r²SCAN+rVV10 predicts that a film of BaF2(110) on KHoS2(10-14) has a work of separation of 0.702 J/m², a shortest distance across of 2.33 Å and an interface dipole of -2.07 eV.

r²SCAN+rVV10 predicts that C2/m TaSb2(20-1) on Fm-3m MgO(100) has a shortest distance across of 3.21 Å and an interface dipole of 0.513 eV.

DFT-r2SCAN gives ScMn2SiC [Cmcm] a volume of 12.8 Å³/atom.

r²SCAN+rVV10 gives a film of InTe(100) on AlN(0001)A, lattice match 2 a shortest distance across of 2.13 Å and an interface dipole of 1.73 eV.